Calculated properties

- O vacancy decorated with NH near the interface of amorphous Al2O3 on amorphous InGaZnO4, at a depth of 6.4 Å in amorphous InGaZnO4 from interface 1: HSE (remark: one site in one model; the passivant doesn't stay bonded at the defect; this method missed its lab check) Fermi-contact term A_iso for O-17, atom of highest spin density, q = +3 -46.2 MHz